Simulation summary

Within transition-state theory on r2SCAN+rVV10 (no better than guessing on published processes), the initial uptake of tetrakis(dimethylamido)hafnium after the inhibitor trimethoxy(propyl)silane (100 Pa; a full layer wherever it stays) on bare W(110) as against amorphous HfO$_{2}$ with 6.7 × 10¹⁴ OH/cm² (P$_{prec}$ = 10 Pa) (remark: this method missed its lab check on sticking probabilities; first steps on ideal surfaces, not a film's selectivity; one patch of a glass that a learned potential made; the limits are for a further step that takes 1 s or no time; this approach missed its lab check on selectivity) is found to have a lower limit of log10 of the uptake-rate ratio W(110)/HfO$_{2}$ at 150 °C of -1.4 and an upper bound for the uptake rate on W(110) relative to that on HfO$_{2}$, as log10, at 150 °C of 10.4.
Within r2SCAN+rVV10, the reaction Hf(NO3)4 → HfN4O12* (with its ring open) at a full inhibitor layer of bis(dimethylamino)dimethylsilane (bound by SiMe2(NMe2)2 → SiC4H12N* + C2H6N*; 1.3 per nm²) on W (110), bare (simulation cell cross-section 1.48 nm²) (remark: not checked against measurements; a product has no bond to the surface, and might desorb; other bonds change too) is found to have a reaction energy from the separated reactants to the adsorbed products of -10.30 eV.
Within transition-state theory on rev-vdW-DF2 on r2SCAN+rVV10 geometries, an isolated Si atom on suspended monolayer h-BN with one N monovacancy (the relaxed defect's two sides differ, and one is called the upper) (remark: not checked against measurements; only between two bound sites, not for getting free; leaving the opening costs more; rough, by a factor of ten or more; no tunnelling) is found to have a log10 of the rate of crossing the barrier through the sheet in s⁻¹ (from where it lands from above, 25 °C) of -33.8 and a log10 of the rate of crossing the barrier through the sheet in s⁻¹ (from where it lands from above, 400 °C) of -7.9.
Within binary-encounter-Bethe (BEB) theory on Hartree-Fock orbitals with an ωB97M-V threshold, gaseous HNsBu2 (name: di-sec-butylamine) is found to have a peak value of the total electron ionisation cross-section Q$_{ion}$ of 23.5 Å².
the gas-phase dissociation AlMe2(OH2) → AlMe2 + H2O was studied in CCSD(T)//ωB97X-D3(BJ) (remark: not checked against measurements), where its BDE at 0 K equals 0.53 eV.
Within scalar-relativistic r2SCAN, an isolated neutral Se–Tl atom pair (most stable electronic state found, E = 0 for the dissociated atoms) (remark: not checked against measurements; lacks spin-orbit coupling, which matters here) is found to have a potential energy of interaction with the atoms 1.8 Å apart of 4.029 eV, a potential energy of interaction with the atoms 2 Å apart of -0.480 eV and a potential energy of interaction with the atoms 2.2 Å apart of -2.238 eV.
Within rev-vdW-DF2, H atom transfer from adsorbed CH$_{3}$CHCH$_{2}$N(CH$_{3}$)CH$_{3}$ to the Al-terminated θ-CuAl$_{2}$(001) surface, leaving CH$_{3}$CHCHN(CH$_{3}$)CH$_{3}$* (remark: not checked against measurements) is found to have a reaction energy with each species adsorbed separately of 0.43 eV.
The In vacancy in zincblende InP (q = -3, defect density 1×10²⁰ cm⁻³, without phonon-carrier scattering) was studied in r2SCAN + T-matrix and Boltzmann transport (remark: this method missed its lab check on dopants that give free carriers; the defect's scattering is probably a little low; the change in the bonds probably reaches beyond the atoms calculated; a lower structure may have been missed; this charge state may not be the stable one), where its thermal conductivity (lattice part, 200 K) equals 20.7 W/(m K), its thermal conductivity (lattice part, 400 K) equals 12.9 W/(m K) and its thermal conductivity (lattice part, 600 K) equals 9.62 W/(m K).